Interstitial Ti at the Frank partial of vacancy type in Si (Fd-3m) (Burgers vector 1/3⟨111⟩, line along ⟨110⟩, fault plane (111), core structure: 5/7 ring, with every atom fourfold, one defect per 15.4 Å of line) was studied in r2SCAN (remark: not checked against measurements; an electronic state is unsure), where its Fermi level above the bulk VBM at which the defect at the core changes between charge states +1 and 0 equals 0.27 eV and its +1/0 charge-state transition energy in the bulk crystal, away from the dislocation, referenced to the bulk valence band edge equals 0.69 eV.
Within r²SCAN+rVV10//rev-vdW-DF2, the dissociation of adsorbed HCOOH into adsorbed HCOO and H on N(CH3)2-precovered Mo(110) (4.5 N(CH3)2 per nm²) (slab area 1.12 × 10⁻¹⁴ cm² per cell) (remark: not checked against measurements; the layer rearranges into a higher form than its reference, and a lower one may exist; an adsorbed state may be short-lived) is found to have a ΔE_rxn (species adsorbed separately) of -1.39 eV.
Within harmonic transition-state theory on rev-vdW-DF2, the reaction MoHCp2* → MoH(Cp)* + (Cp)* on Si-terminated Mo5Si3(110) (remark: this method missed its lab check on barriers; the barrier may be far too high, as the path may not begin at the reactant's lowest pose) is found to have a base-10 logarithm of the forward reaction rate constant in s⁻¹ at 200 °C of 7.7, a base-10 logarithm of the forward reaction rate constant in s⁻¹ at 300 °C of 8.6, a base-10 logarithm of the forward reaction rate constant in s⁻¹ at 400 °C of 9.3 and a log₁₀(k_−1/s⁻¹), reverse step, per site with θ = 1 for each reacting adsorbate, T = 300 °C of -0.2.
Within ωB97M-V/SMD//B3LYP-D4, TS3 of HF2⁻ attack on the Si-Si bond of the silicon cluster model SiF3-SiH(SiH3)2 in aqueous solution (3 further explicit waters, etchant at 1 mol/L, associative path; at this point: Si-Si breaks and 2 H transfers) is found to have a Wiberg bond index (WBI) for the Si-Si bond to the departing group of 0.14, an IAO-derived charge of the silicon center of 2.04 e and a q_IAO(leaving Si) of -0.41 e.
Within PBEsol on HSE06 geometries, Se on C's site in 4H-SiC (P63mc) (4H polytype, charge +1, spin 1/2, on the hexagonal site of C, about Cs symmetry) is found to have a sum of C atomic spin populations of 0.29 electrons, a sum of Se atomic spin populations of 0.02 electrons and a sum of Si atomic spin populations of 0.69 electrons.
Within HSE06, a Si vacancy near the interface of Al2O3 on Si(001) (1.8 Å into the Si from interface 2, the lower (001) face of Si against Al2O3, at a site bonded to 4 Si) (remark: one site in one model) is found to have a M_tot (spin) for charge state +2 of 0.00 Bohr magnetons and a minimum Si–Si distance across the vacancy (q = +2) of 2.40 Å.
A Ti interstitial defect (Ti_i) in rhombohedral bismuth telluride (R-3m) was studied in r²SCAN+rVV10, where its Bader charge on Ti for defect charge state q = +4 equals 1.54 e, its Bader charge on Ti for defect charge state q = +3 equals 1.44 e and its Bader charge on Ti for defect charge state q = +2 equals 1.28 e.
H_i near a-SiO2 on β-Ga2O3(-201) (0.1 Å into the β-Ga2O3 from interface 2, bonded to 1 O at charge +1, bonded to 1 Ga at charge -1) was studied in r2SCAN (remark: one site in one model; one charge is only metastable; the H stays a proton, with its electrons on the stack's own atoms; the same calculation in HSE06 missed its lab check), where its (+1/0) defect level above E_V of β-Ga2O3 equals 4.44 eV.
Within r²SCAN+rVV10, a free-standing (210) film of 8 cation layers cut from antipolar orthorhombic (Pbca) HfO2 (indexed on a 10.0 × 5.2 × 5.0 Å cell, with 6 H2O taken up on each face per 73 Å² cell) (remark: this method missed its lab check) is found to have a γ_surf (mean of both faces, relative to the crystal and free H2O at 0 K) of -0.29 J m⁻² and a binding energy per adsorbed H2O relative to the pristine film (negative for favorable binding) of -1.778 eV.
Within DD-r²SCAN, an O self-interstitial (O_i) in A-type lanthanum oxide (total spin moment of 1 μB in the -1 charge state and 0 μB in the -2 charge state) (remark: one charge is never the lowest (negative U); the carrier changes its orbital on the way; the host also self-traps holes; such barriers missed their lab check, and real ones can be far lower) is found to have a Marcus activation energy for hole capture by the defect in charge state -2 of 0.13 eV.
Within PBE0-D3(BJ) on r²SCAN+rVV10 geometries, the reaction Nb-O + H2S → Nb-SH + H-O of one molecule with one Nb-O bond in Nb2O5 in the amorphous state (scission of a representative 1.86 Å bond, with 6 O around the attacked niobium and 2 Nb subtending 145° at the leaving oxygen) (remark: a learned potential made the glass) is found to have a computed zone-center band gap of the bare supercell before adding the molecule of 5.09 eV.
Within LAK on r²SCAN geometries, an O atom (bonded to 1 In, 1 Ga and 1 Zn; 3.51 Å from the defect) at an O vacancy holding two H (charge +2; as one H on metal and a hydroxyl; the missing O was bonded to 2 Ga and 1 Zn; nearest metals Ga at 1.9 Å, Ga at 2.2 Å, Zn at 2.6 Å, Ga at 3.0 Å and Ga at 3.6 Å) in amorphous In-Ga-Zn oxide (In:Ga:Zn = 1:4:1) (remark: such values missed their lab check; a learned potential made the glass) is found to have a ¹⁷O quadrupole coupling C_Q (eQV_zz/h) of 5.33 MHz.
Within harmonic transition-state theory on rev-vdW-DF2, dissociation of adsorbed C2H6 into 2 adsorbed CH3 on Ir(100) (remark: this method missed its lab check on barriers; only an estimate, as no saddle converged) is found to have a base-10 logarithm of the forward reaction rate constant in s⁻¹ at 200 °C of -2.8, a base-10 logarithm of the forward reaction rate constant in s⁻¹ at 300 °C of -0.3, a base-10 logarithm of the forward reaction rate constant in s⁻¹ at 400 °C of 1.5, a log₁₀(k_−1/s⁻¹), reverse step, per site with θ = 1 for each reacting adsorbate, T = 300 °C of -1.4 and a log10 of the probability of reaction per surface impingement from the gas at 300 °C of -11.8.
Within HSE06 on r²SCAN geometries, a recoiling Ga atom in gallium phosphide (F-43m) (13.1 eV PKA bonded to 4 P, 144-atom supercell, 0 K, recoil along [0.27 -0.77 1], 48° from the direction to a bonded neighbor, impact parameter 0.9 Å relative to the Ga atom 3.8 Å ahead, single trajectory) (remark: not checked against measurements) is found to have a max. PE over trajectory frames (perfect lattice taken as zero) of 10.23 eV.
The recoil ejection of Ti from the surface of bare TiN(100) + 8.4 O/nm² (kick along the outward normal to Ti, 1 Ti-N and 4 Ti-O bonds to the surface, 0.25 Å below the highest atom, 0.71 nm² cell at 0 K, one trajectory at 19.31 eV recoil) was studied in r²SCAN molecular dynamics, where its potential energy change at 6.19 fs equals 1.51 eV, its potential energy change at 12.76 fs equals 3.73 eV, its potential energy change at 18.77 fs equals 6.42 eV, its potential energy change at 27.25 fs equals 9.65 eV, its potential energy change at 37.78 fs equals 11.60 eV and its potential energy change at 48.25 fs equals 12.75 eV.
the elementary step CH4* → CH3* + H* on RhAl(110) (Al/Rh termination) precovered with 7.9 CH3 nm⁻² (slab area 1.01 × 10⁻¹⁴ cm² per cell) was studied in rev-vdW-DF2 (remark: this method missed its lab check on clean surfaces' barriers), where its barrier height from the adsorbed reactant to the transition state equals 1.94 eV, its reverse reaction barrier with respect to separately adsorbed products equals 0.48 eV, its TS energy vs. gas-phase reactant equals 1.82 eV and its transition-state destabilisation relative to the clean surface, both energies referenced to the gas (positive = less stable) equals 1.13 eV.
Within RPBE, B diffusion along the symmetrical [1-10] tilt boundary (Σ = 3, (111) boundary plane) in face-centred cubic Cu (remark: the same calculation in r2SCAN missed its lab check) is found to have a total activation energy for diffusion along [1-10] of 0.69 eV, a total activation energy for diffusion along [11-2] of 0.69 eV, an activation energy in the easiest direction minus the bulk value of -0.19 eV and an activation energy in the easiest direction minus the bulk value, plus the segregation energy of -0.18 eV.
Within r²SCAN with HSE06 band edges, a Cu-on-Al substitution (Cu_Al) in luzonite-type AlGa3As4 (ordered alloy, under the most favorable growth conditions for the defect, Δμ_Cu = 0 eV and Δμ_Al = -1.24 eV relative to the elemental phases) (remark: not checked against measurements) is found to have a defect formation energy of the 0 charge state for E_F at the valence band edge of 1.28 eV, a defect formation energy of the -1 charge state for E_F at the valence band edge of 1.56 eV, a defect formation energy of the -2 charge state for E_F at the valence band edge of 2.43 eV and a ΔH_f (E_F = E_VBM + E_g/2) of 0.72 eV.
Within PBE0-D3(BJ)//ωB97X-D3(BJ), the gas-phase ligand exchange SiH2I2 + SiCl4 → SiHClI2 + SiHCl3 (remark: not checked against measurements) is found to have a ΔH of reaction at 298 K of -1.4 kJ/mol.
Within HISS, an As• defect bonded to one each of Al, Ga and In near the Al₂O₃/In₀.₅Ga₀.₅As(001) (As-terminated) interface (1.1 Å into the In0.5Ga0.5As from interface 1, the upper As-terminated (001) face of In0.5Ga0.5As against Al2O3, total charge 0, reaction: among the atoms of As-H + HF, a step that breaks As-H, Al-O and F-H and forms As-As, O-Al, O-Al, Al-O, Al-O and H-H) (remark: one path at one site in one model; an end point may not be fully relaxed; may include a change elsewhere in the stack; not checked against measurements) is found to have an initial-state energy E_IS referenced to the isolated neutral passivated dangling bond and HF(g) of 0.38 eV and an energy of the final state with respect to the neutral passivated site alone and a free HF molecule of -1.10 eV.
P42/nmc tetragonal Hf0.5Zr0.5O2 containing 3.12% magnesium and 6.25% tantalum on the metal sites (fully relaxed Zr15Hf14Ta2MgO64 supercell, one special quasi-random structure) was studied in r²SCAN+rVV10 (remark: not checked against measurements; the tetragonal cell is distorted, and is tetragonal only on average; the atoms moved further after the cell was relaxed, which leaves some stress), where its average ion-clamped dielectric constant ε_∞ equals 4.92.
Within r²SCAN ΔSCF on r²SCAN+rVV10 geometries, a Ti atom (in C9H17N2O3Ti; bonded to 2 N and C, and to O of the surface) of the adsorbed product of the step O-Ti(C5H5)(NMe2)2* + O3 → O-Ti(NMe2)2(C5H5O3)* (earlier: TiCp(NMe2)3 binds at O-H and loses NMe2 as HNMe2) on hydroxylated α-cristobalite SiO2(101) (single silanols, 4.9 OH/nm²) (adsorbate coverage of 0.61 per nm²) (remark: its lab check passed, but had no case like this; its calibration, in a metal, may not carry over; the product may have lower forms; less sure for a transition metal in a compound) is found to have a Ti 2p3/2 core-level binding energy (CLBE, from the surface's pre-adsorption vacuum level, aligned to one measured peak) of 461.96 eV.
A Mn-on-Al substitution (Mn_Al) in Al4Sb3As (P-43m) (chemically ordered alloy, elemental reservoirs (Δμ_i = 0 for all species)) was studied in HSE06 (remark: a hybrid suits this metal reservoir poorly; not checked against measurements), where its ΔH_f (E_F = E_VBM + E_g/2) equals 0.09 eV, its most stable charge state with the Fermi level at midgap equals -1 e and its defect formation energy of the -1 charge state for E_F at the valence band edge equals 0.80 eV.
Within rev-vdW-DF2//r²SCAN+rVV10, the reaction Ga(CH3)3(g) + H* → Ga(CH3)2* + CH4(g) (exchange with a surface group; the two bonds swap partners) at a surface Sn atom next to Ge on H-covered Ge(001)-2×1 (2.56 nm² cell) (remark: not checked against measurements) is found to have a ΔE‡ (from the adsorbed state) of 0.69 eV, a saddle-point energy relative to the separated reactants of 0.23 eV, a reverse reaction barrier relative to the adsorbed product state of 1.64 eV and a maximum uphill energy along the full pathway through desorption, from any state to any later one of 0.69 eV.